Simulation summary

1. Cu2CdSiTe2Se2 in C2: r2SCAN+rVV10 dn_avg/dP -11.20 10⁻³ per GPa, largest stress-optical coefficient 55.2 per TPa, max. AOFM for longitudinal acoustic waves 38.43 10⁻¹⁵ s³/kg, Brillouin figure (n⁷p²/ρv)_max 181.2 10⁻⁹ m² s/kg
2. rhombohedral InGeSe<sub>3</sub> in R-3, #148: r2SCAN+rVV10 dn_avg/dP 73.00 10⁻³ per GPa, largest stress-optical coefficient 101.85 per TPa, max. AOFM for longitudinal acoustic waves 1197.11 10⁻¹⁵ s³/kg, Brillouin figure (n⁷p²/ρv)_max 3666 10⁻⁹ m² s/kg
3. monoclinic Al<sub>2</sub>Cu<sub>2</sub>Te<sub>3</sub>S in C2, #5: r2SCAN+rVV10 dn_avg/dP 0.31 10⁻³ per GPa, largest stress-optical coefficient 36.65 per TPa, max. AOFM for longitudinal acoustic waves 10.66 10⁻¹⁵ s³/kg, Brillouin figure (n⁷p²/ρv)_max 198 10⁻⁹ m² s/kg
4. orthorhombic ZnLa<sub>2</sub>O<sub>4</sub> in Cmce, #64: r2SCAN+rVV10 dn_avg/dP 1.77 10⁻³ per GPa, largest stress-optical coefficient 4.10 per TPa, max. AOFM for longitudinal acoustic waves 1.02 10⁻¹⁵ s³/kg, Brillouin figure (n⁷p²/ρv)_max 63.0 10⁻⁹ m² s/kg
5. tetragonal Zn<sub>2</sub>GeTe<sub>4</sub> in I-4, #82: r2SCAN+rVV10 dn_avg/dP 28.61 10⁻³ per GPa, largest stress-optical coefficient 34.16 per TPa, max. AOFM for longitudinal acoustic waves 71.60 10⁻¹⁵ s³/kg, Brillouin figure (n⁷p²/ρv)_max 2230.5 10⁻⁹ m² s/kg
6. rhombohedral AlDyCO in R-3m, #166: r2SCAN+rVV10 dn_avg/dP -1.98 10⁻³ per GPa, largest stress-optical coefficient 10.34 per TPa, max. AOFM for longitudinal acoustic waves 4.46 10⁻¹⁵ s³/kg, Brillouin figure (n⁷p²/ρv)_max 27.7 10⁻⁹ m² s/kg
7. Mg2Cd2Te3Se in P-4m2: r2SCAN+rVV10 dn_avg/dP -0.04 10⁻³ per GPa, largest stress-optical coefficient 34.5 per TPa, max. AOFM for longitudinal acoustic waves 6.12 10⁻¹⁵ s³/kg, Brillouin figure (n⁷p²/ρv)_max 45.3 10⁻⁹ m² s/kg
8. zincblende zinc selenide in F-43m, #216: r2SCAN+rVV10 dn_avg/dP -2.91 10⁻³ per GPa, largest stress-optical coefficient 22 per TPa, max. AOFM for longitudinal acoustic waves 6.09 10⁻¹⁵ s³/kg, Brillouin figure (n⁷p²/ρv)_max 21.6 10⁻⁹ m² s/kg
9. orthorhombic Ca<sub>3</sub>TeSe<sub>2</sub> in Immm, #71: r2SCAN+rVV10 dn_avg/dP 11.36 10⁻³ per GPa, largest stress-optical coefficient 7.66 per TPa, max. AOFM for longitudinal acoustic waves 6.00 10⁻¹⁵ s³/kg, Brillouin figure (n⁷p²/ρv)_max 318.8 10⁻⁹ m² s/kg
10. monoclinic InRb<sub>2</sub>Te<sub>2</sub> in P2<sub>1</sub>/c, #14: r2SCAN+rVV10 dn_avg/dP 44.43 10⁻³ per GPa, largest stress-optical coefficient 47.3 per TPa, max. AOFM for longitudinal acoustic waves 100.00 10⁻¹⁵ s³/kg, Brillouin figure (n⁷p²/ρv)_max 830.3 10⁻⁹ m² s/kg
11. monoclinic Nb<sub>3</sub>InO<sub>9</sub> in Pc, #7: r2SCAN+rVV10 dn_avg/dP 8.47 10⁻³ per GPa, largest stress-optical coefficient 20.7 per TPa, max. AOFM for longitudinal acoustic waves 44.60 10⁻¹⁵ s³/kg, Brillouin figure (n⁷p²/ρv)_max 1212.9 10⁻⁹ m² s/kg
12. zincblende cadmium telluride in F-43m, #216: r2SCAN+rVV10 dn_avg/dP -8.49 10⁻³ per GPa, largest stress-optical coefficient 51.96 per TPa, max. AOFM for longitudinal acoustic waves 23.80 10⁻¹⁵ s³/kg, Brillouin figure (n⁷p²/ρv)_max 7.9 10⁻⁹ m² s/kg